Calculated properties

Q: What does r²SCAN+rVV10 give for triclinic C₁₂H₂₈O₄P₂S₄ (space group P1̄, No. 2)?
A: The electrons per atom (filled shells, O 2p) is 4.6, the band centre from the valence band top (filled shells, O 2p) is -4.65 eV, the electrons per atom (filled shells, S 3p) is 4.4 and the band centre from the valence band top (filled shells, S 3p) is -1.98 eV.

Task: estimate the r²SCAN result for triclinic LiSrAl₃N₄ (space group P1̄, No. 2).
Answer: electrons per atom (filled shells, Al 3p) 0.9, band centre from the valence band top (filled shells, Al 3p) -3.13 eV, electrons per atom (filled shells, N 2p) 4.7 and band centre from the valence band top (filled shells, N 2p) -2.20 eV

Task: estimate the r²SCAN+rVV10 result for monoclinic C₇H₆N₂O₅ (space group Cc, No. 9).
Answer: electrons per atom (filled shells, N 2p) 1.9 and band centre from the valence band top (filled shells, N 2p) -7.56 eV

Q: What does r²SCAN+rVV10 give for tetragonal Rb₂TaOCl₅ (space group I4mm, No. 107)?
A: The electrons per atom (filled shells, Cl 3p) is 5.5 and the band centre from the valence band top (filled shells, Cl 3p) is -1.68 eV.

Q: What does r²SCAN give for cubic Nb₆SnSb (space group Pm3̄, No. 200)?
A: The electrons per atom (filled shells, Sb 5s) is 1.3, the band centre from the Fermi level (filled shells, Sb 5s) is -10.54 eV, the electrons per atom (filled shells, Sb 5p) is 3.3 and the band centre from the Fermi level (filled shells, Sb 5p) is -4.11 eV.

Q: What does r²SCAN give for monoclinic La₂RhGe₂ (space group C2/m, No. 12)?
A: The electrons per atom (filled shells, La 5d) is 2.0, the band centre from the Fermi level (filled shells, La 5d) is -2.20 eV, the electrons per atom (filled shells, La 4f) is 0.2, the band centre from the Fermi level (filled shells, La 4f) is -1.49 eV, the electrons per atom (filled shells, Rh 4d) is 8.3 and the band centre from the Fermi level (filled shells, Rh 4d) is -2.33 eV.

Task: estimate the r²SCAN+rVV10 result for Ag3TaS4 (space group P-43m).
Answer: electrons per atom (filled shells, Ag 4d) 9.7, band centre from the valence band top (filled shells, Ag 4d) -3.70 eV, electrons per atom (filled shells, Ta 5d) 3.8, electrons per atom (filled shells, S 3p) 4.7 and band centre from the valence band top (filled shells, S 3p) -3.16 eV

Q: What does r²SCAN+U give for monoclinic WP₄O₁₂ (space group C2/m, No. 12)?
A: The electrons per atom (filled shells, W 5d) is 3.5, the band centre from the valence band top (filled shells, W 5d) is -3.86 eV, the electrons per atom (filled shells, P 3p) is 1.0, the band centre from the valence band top (filled shells, P 3p) is -6.77 eV, the electrons per atom (filled shells, O 2p) is 4.8 and the band centre from the valence band top (filled shells, O 2p) is -4.50 eV.

Q: What does r²SCAN+rVV10 give for monoclinic Cs₃Pb₂PaTe₆ (space group C2/m, No. 12)?
A: The electrons per atom (filled shells, Pa 5f) is 1.7, the band centre from the valence band top (filled shells, Pa 5f) is -0.69 eV, the electrons per atom (filled shells, Te 5s) is 1.7, the band centre from the valence band top (filled shells, Te 5s) is -9.99 eV, the electrons per atom (filled shells, Te 5p) is 4.6 and the band centre from the valence band top (filled shells, Te 5p) is -1.36 eV.

Q: What does r²SCAN give for orthorhombic Ta₄Nb₃Au (space group Pmmm, No. 47)?
A: The electrons per atom (filled shells, Ta 5d) is 3.9, the band centre from the Fermi level (filled shells, Ta 5d) is -1.89 eV, the electrons per atom (filled shells, Nb 4d) is 4.4, the band centre from the Fermi level (filled shells, Nb 4d) is -1.82 eV, the electrons per atom (filled shells, Au 5d) is 9.4 and the band centre from the Fermi level (filled shells, Au 5d) is -5.75 eV.

Q: What does r²SCAN give for triclinic AmSi₂O₂N₂ (space group P1, No. 1)?
A: The electrons per atom (filled shells, Am 6d) is 0.9, the band centre from the valence band top (filled shells, Am 6d) is -5.99 eV, the electrons per atom (filled shells, Am 5f) is 6.9, the band centre from the valence band top (filled shells, Am 5f) is -0.29 eV, the electrons per atom (filled shells, Si 3p) is 1.0 and the band centre from the valence band top (filled shells, Si 3p) is -8.21 eV.

Task: estimate the r²SCAN+rVV10 result for hexagonal TiTe₂ (space group P6₃mc, No. 186).
Answer: electrons per atom (filled shells, Ti 3d) 2.8, band centre from the Fermi level (filled shells, Ti 3d) -2.37 eV, electrons per atom (filled shells, Te 5s) 1.8, band centre from the Fermi level (filled shells, Te 5s) -11.19 eV, electrons per atom (filled shells, Te 5p) 4.4 and band centre from the Fermi level (filled shells, Te 5p) -2.80 eV

Q: What does r²SCAN give for tetragonal RbBe₄P₃ (space group P4/mmm, No. 123)?
A: The electrons per atom (filled shells, Rb 4p) is 6.0, the band centre from the valence band top (filled shells, Rb 4p) is -11.70 eV, the electrons per atom (filled shells, P 3p) is 3.8 and the band centre from the valence band top (filled shells, P 3p) is -3.02 eV.

Task: estimate the r²SCAN result for monoclinic Ce₄TiO₄Se₄ (space group C2/m, No. 12).
Answer: electrons per atom (filled shells, O 2p) 4.7, band centre from the Fermi level (filled shells, O 2p) -4.89 eV, electrons per atom (filled shells, Se 4p) 4.6 and band centre from the Fermi level (filled shells, Se 4p) -2.80 eV

Task: estimate the r²SCAN result for Ca3YAg4 (space group P4/mmm).
Answer: electrons per atom (filled shells, Y 4d) 2.3, band centre from the Fermi level (filled shells, Y 4d) -1.89 eV, electrons per atom (filled shells, Ag 4d) 9.9 and band centre from the Fermi level (filled shells, Ag 4d) -5.10 eV

Task: estimate the r²SCAN+rVV10 result for Mg7Bi3N2 (space group Cmmm).
Answer: electrons per atom (filled shells, Bi 6s) 1.9, band centre from the Fermi level (filled shells, Bi 6s) -10.84 eV, electrons per atom (filled shells, Bi 6p) 4.7, band centre from the Fermi level (filled shells, Bi 6p) -2.28 eV, electrons per atom (filled shells, N 2p) 5.0 and band centre from the Fermi level (filled shells, N 2p) -3.36 eV